Pt6Cu8SnPb in P-1, no. 2, -1.5% biaxial strain in the (001) plane, other dimensions held | PET-OMat-S (machine-learned potential) | elastic strain energy 7.294 meV atom⁻¹ | average in-plane stress (tensile positive) -5.521 GPa
Sc4C3 in I-43d, no. 220, -2.4% biaxial strain in the (110) plane, other dimensions held | DFT (PBEsol) | elastic strain energy 15.36 meV atom⁻¹ | average in-plane stress (tensile positive) -8.220 GPa
Ni2In3 in P-3m1, no. 164, +2.4% uniaxial strain along [0001], other dimensions held | DFT (PBEsol) (remark: doubtful) | elastic strain energy 6.034 meV atom⁻¹
Cs2RbNbOF5 in I4mm, +2% biaxial strain in the (100) plane | SevenNet-0 (machine-learned potential) | elastic strain energy 1.684 meV atom⁻¹ | average in-plane stress (tensile positive) 0.601 GPa
ordered Hf0.5Zr0.5Se1.75Te0.25 in Pm, no. 6, -1.5% uniaxial strain along [100] | rev-vdW-DF2 | elastic strain energy 1.784 meV atom⁻¹ | uniaxial stress (tension positive) -1.457 GPa
Ti2Ta5 in I4/mmm, no. 139, -2.4% biaxial strain in the (100) plane | PET-OMAD-S (machine-learned potential) | elastic strain energy 7.705 meV atom⁻¹ | average in-plane stress (tensile positive) -3.322 GPa
Ag5SbS4 in C2/m, no. 12, +1% uniaxial strain along [100] | DFT (PBEsol) | elastic strain energy 0.406 meV atom⁻¹ | uniaxial stress (tension positive) 0.673 GPa
C10H6Se2 in P-1, no. 2, +1% biaxial strain in the (001) plane | r2SCAN+D3(BJ) | elastic strain energy 0.203 meV atom⁻¹ | average in-plane stress (tensile positive) 0.252 GPa
V3Co in Pm-3n, no. 223, +3% uniaxial strain along [110], other dimensions held | PET-OMat-S (machine-learned potential) | elastic strain energy 10.80 meV atom⁻¹ | uniaxial stress (tension positive) 9.071 GPa
MgCuZn2Se4 in I-42m, +1% uniaxial strain along [100] | PET-OMat-S (machine-learned potential) | elastic strain energy 0.233 meV atom⁻¹ | uniaxial stress (tension positive) 0.296 GPa
ordered Sc0.2In0.6Al0.2N in Imm2, no. 44, +3% biaxial strain in the (001) plane, other dimensions held | MACE-MPA-0 (machine-learned potential) | elastic strain energy 21.91 meV atom⁻¹ | average in-plane stress (tensile positive) 7.532 GPa
stannite Cu2CdGeSe4, +2% biaxial strain in the (001) plane | PET-OMat-S (machine-learned potential) | elastic strain energy 3.336 meV atom⁻¹ | average in-plane stress (tensile positive) 1.094 GPa
BaGa2B2O7 in Cmcm, -1.5% biaxial strain in the (001) plane | DFT (PBEsol) | elastic strain energy 4.136 meV atom⁻¹ | average in-plane stress (tensile positive) -3.371 GPa
Ag2FeCuP2O8 in P-4, no. 81, +1.5% uniaxial strain along [001] | SevenNet-0 (machine-learned potential) (remark: doubtful: it relaxed to a cell whose proportions differ from the given one's by over 8%) | elastic strain energy 0.049 meV atom⁻¹ | uniaxial stress (tension positive) 0.070 GPa
Ta3Ni4 in I4/mmm, +1.6% biaxial strain in the (110) plane, other dimensions held | SevenNet-l3i5 (machine-learned potential) | elastic strain energy 9.265 meV atom⁻¹ | average in-plane stress (tensile positive) 6.606 GPa
SnPb4S2Te3 in I4mm, no. 107, +0.8% biaxial strain in the (001) plane | DFT (PBEsol) | elastic strain energy 1.487 meV atom⁻¹ | average in-plane stress (tensile positive) 1.001 GPa
chalcopyrite AgInSe2 in I-42d, +1% biaxial strain in the (110) plane, other dimensions held | OFR2 | elastic strain energy 1.761 meV atom⁻¹ | average in-plane stress (tensile positive) 1.139 GPa
Cs2AgBiBr6 double perovskite, +3% biaxial strain in the (111) plane | PBEsol+D3(BJ) | elastic strain energy 6.015 meV atom⁻¹ | average in-plane stress (tensile positive) 0.947 GPa
C12H16Cl2AuN4O2 in P-1, no. 2, -0.8% biaxial strain in the (001) plane | rVV10 | elastic strain energy 0.087 meV atom⁻¹ | average in-plane stress (tensile positive) -0.181 GPa
Ba2SrTi3O9 in Amm2, -1.5% biaxial strain in the (010) plane | MACE-MPA-0 (machine-learned potential) | elastic strain energy 5.820 meV atom⁻¹ | average in-plane stress (tensile positive) -4.905 GPa
pyrite-type ZnO2, -1.5% uniaxial strain along [111] | DFT (PBEsol) | elastic strain energy 1.308 meV atom⁻¹ | uniaxial stress (tension positive) -2.638 GPa
Gd4PtHg2Ga in Pmmm, no. 47, -0.75% uniaxial strain along [010] | SevenNet-l3i5 (machine-learned potential) | elastic strain energy 0.146 meV atom⁻¹ | uniaxial stress (tension positive) -0.246 GPa
Mg4Sc5Ni in P4/mmm, no. 123, +2% uniaxial strain along [001] | MACE-MPA-0 (machine-learned potential) | elastic strain energy 0.624 meV atom⁻¹ | uniaxial stress (tension positive) 0.475 GPa
ordered Si0.5Sn0.5 in P63mc, no. 186, +2% biaxial strain in the (0001) plane | PET-OMAD-S (machine-learned potential) | elastic strain energy 7.858 meV atom⁻¹ | average in-plane stress (tensile positive) 2.308 GPa
ordered Sn0.5Si3.5Ge3C in R3m, no. 160, +1.6% biaxial strain in the (0001) plane, other dimensions held | r2SCAN meta-GGA | elastic strain energy 6.693 meV atom⁻¹ | average in-plane stress (tensile positive) 3.472 GPa
Sc6RuTe2 in P-62m, no. 189, -2.25% uniaxial strain along [1-100], other dimensions held | r2SCAN meta-GGA | elastic strain energy 2.648 meV atom⁻¹ | uniaxial stress (tension positive) -2.419 GPa
orthorhombic SrSnO3 in Pnma, +3.6% shear strain between [001] and [010] | PET-OMat-S+D3(BJ) (machine-learned potential) | elastic strain energy 4.238 meV atom⁻¹ | shear stress component 2.782 GPa
Mg6GeO8 in Fm-3m, no. 225, +1.6% biaxial strain in the (001) plane, other dimensions held | MACE-MPA-0 (machine-learned potential) | elastic strain energy 4.767 meV atom⁻¹ | average in-plane stress (tensile positive) 4.464 GPa
zinc-blende CdTe in F-43m, +3% shear strain between [001] and [110] | MACE-MPA-0+D3(BJ) (machine-learned potential) | elastic strain energy 1.705 meV atom⁻¹ | shear stress component 0.518 GPa
BeHg4Se5 in I-4, no. 82, +0.8% biaxial strain in the (100) plane | PET-OMat-S (machine-learned potential) | elastic strain energy 0.649 meV atom⁻¹ | average in-plane stress (tensile positive) 0.464 GPa
LaMnNP in P4/nmm, no. 129, +3% biaxial strain in the (001) plane, other dimensions held | MACE-MPA-0 (machine-learned potential) | elastic strain energy 28.99 meV atom⁻¹ | average in-plane stress (tensile positive) 9.836 GPa
Ca6AlSnO2 in Fm-3m, no. 225, +3% biaxial strain in the (001) plane, other dimensions held | PET-MAD-S 1.6 (machine-learned potential) | elastic strain energy 15.13 meV atom⁻¹ | average in-plane stress (tensile positive) 3.336 GPa